crystal  symmetry  system  observed  functional  remark  result
Rb2SiH5F  I4mm  -  -  DFT-LDA  -  volume 14 Å³/atom
MgRb2Cl2Br2  I4/mmm  neutral Mg-site vacancy (VMg), 35-atom cell, μi = μi(pure element)  -  r²SCAN  -  defect formation energy 7.7 eV
Zr6CI12  R-3  neutral H interstitial (H_i), supercell size: 38 atoms  -  GGA-PBEsol  doubtful: the moment doesn't fit the electron count, so bands are partly filled on this k-mesh  net spin moment of the cell 0.739 μB; largest spin moment on one atom 0.061 μB
Sc5AsTe5  C2/m  -  -  r²SCAN  -  energy of formation -1.5 eV/atom
BiLaTe  Pnma  neutral Bi-site vacancy (VBi), 24-atom cell, μi = μi(pure element)  -  HSE  doubtful: it includes the strain energy of another functional's geometry  defect formation energy 1.6 eV
CrTi5N6  C2/m  -  -  BLYP  not the ground state  net moment 0.2 μB/atom
ZnPt2RhO6  Cmmm  substitutional Au on the Pt site (AuPt), 1 in every 6 substituted  -  BEEF-vdW  -  density of states within about 0.4 eV of the Fermi level 0.319 states/eV per atom; spin polarisation near the Fermi level -3.99 %
rhombohedral aluminum carbide  -  substitutional vanadium on the Al site (4-fold site), 1 in every 36 substituted  undoped Al4C3 (R-3m): band gap = 3.0 eV (approximate value)  HSE  -  calculated widest gap near the Fermi level 1.288 eV; calculated gap between filled and empty levels 1.288 eV; net spin moment of the cell 2 μB; largest spin moment on one atom 1.485 μB
GaAl4P4As  Cm  (010) surface, 7.8 Å film  -  HSE  -  surface energy 0.9 J/m2
(110)-oriented Heusler SnNi2Hf surface  -  8.8 Å thick film  bulk SnNi2Hf (Heusler, Fm-3m): band gap = 0 eV (a metal, no gap)  HSE  -  calculated band gap 0.0 eV
SnSc2MgN4  Pmm2  neutral Sc-site vacancy (VSc) (site 2 of 2), supercell size: 32 atoms  -  r²SCAN  -  mean outward shift of the defect site's first shell of neighbours 0.136 Å; largest shift of a host atom 0.240 Å
CaCuO2  Cmmm  -  -  r²SCAN  -  volume 12 Å³/atom
MnTi2Se4S2  C2/m  -  -  rVV10  -  density of states within about 0.4 eV of the Fermi level 0.375 states/eV per atom; spin polarisation near the Fermi level -11.69 %; largest spin moment on one atom 2.731 μB; energy of mixing from Ti2MnSe6 and Ti2MnS6 in the C2/m structure -3.493 meV/atom
ordered Sc0.4In0.6N  R3m  -  -  PET-OMAD-S (machine-learned potential)  -  lowest optical phonon at the zone centre (negative if imaginary) 48.62 cm⁻¹
Cs2ZnSnTe4  I-42m  (100) surface, 18.0 Å film  -  HSE12s+SOC  -  calculated smallest direct gap 1.617 eV
Ta2WS5Se  Cm  sheet, 2 layers  -  r2SCAN+D3(BJ)  doubtful  work function 5.9 eV
BeCd3S4  P-43m  P substituting for S, 1 in 16  -  GGA-PBEsol  -  substitution energy 2.5 eV
(11-20)-oriented TlBa2PCl2 surface  P-6m2  6.6 Å thick film  -  PBE0@PBE  -  electron affinity 1.9 eV
SrBaGeSe4  P21/m  substitutional Bi on the Ge site (BiGe), 1 in every 4 substituted  -  r²SCAN  -  net spin moment of the cell 1 μB; largest spin moment on one atom 0.207 μB
europium orthovanadate  -  (001)-cut slab, ~11 Å thick  -  r²SCAN  -  largest spin moment on one atom 6.046 μB
fluorite-type Sn2Pt  -  substitutional Ta on the Pt site (TaPt), 1 in every 8 substituted  -  r²SCAN  -  density of states within about 0.4 eV of the Fermi level 0.404 states/eV per atom
Ni5FeMn4  C2/m  neutral Ni-site vacancy (VNi) (site 3 of 3), 30-atom cell, μi = μi(pure element)  -  SevenNet-0 (machine-learned potential)  -  defect formation energy 1.0 eV
Rb2Cu2STe  Amm2  As substituting for S, 1 in 6  -  SOGGA  doubtful: it includes the strain energy of another functional's geometry  substitution energy 2.3 eV
alpha-PbO2-type SnO2  Pbcn  Mo substituting for Sn, 1 in 8  -  GGA-PBEsol  -  net spin moment of the cell 1.926 μB; largest spin moment on one atom 1.053 μB
Al3Pt2  P-3m1  -  -  GGA-PBEsol  -  density of states within about 0.4 eV of the Fermi level 0.190 states/eV per atom
(11-20)-oriented CuAg3Co2 surface  P3m1  5.4 Å thick film  -  SevenNet-0 (machine-learned potential)  -  surface energy 1.2 J/m2
Al3Cu2Ag2  R3m  substitutional Co on the Cu site (CoCu) (next to 6 Al and 6 Cu), 1 in every 8 substituted  -  r²SCAN  -  lattice constant a 2.824 Å; lattice constant c 44.97 Å; mean distance from the doped site to its 12 nearest neighbours 2.666 Å; change in volume per atom -0.923 %
CuPdPt2Sc4  R-3m  substitutional Ga on the Pt site (GaPt), 1 in every 8 substituted  -  PET-OMat-S (machine-learned potential)  -  substitution energy 1.3 eV
(100)-oriented Cs2TeCl4Br2 surface  I4/mmm  11.3 Å thick film  -  rSCAN  -  ionization energy 6.5 eV
CaAuP  P63/mmc  (11-20) surface, 8.5 Å film  -  AM05  -  electron affinity 2.8 eV
(11-20)-oriented NiSrTeO6 surface  P312  5.0 Å thick film  -  SCAN+rVV10  -  ionization energy 7.1 eV
(100)-oriented Sn3Ru4Sc surface  I4/mmm  6.7 Å thick film  -  r²SCAN  -  density of states within about 0.2 eV of the Fermi level 0.758 states/eV per atom